compound & space group & functional & ΔHf [eV per atom] \\
\hline
MnNi6Al & P4/mmm & PBE & -0.28 \\
Pr12Ni6Pb & Im-3 & PBE & -0.27 \\